First-principles data

CoPd₂Pt₂Ni₄ (Imm2) | HSE06 (remark: doubtful: it includes the strain energy of another functional's geometry) | ΔH_mix relative to CoPt₄Ni₄ (I4/mmm) and CoPd₄Ni₄ (I4/mmm): -5.464 meV atom⁻¹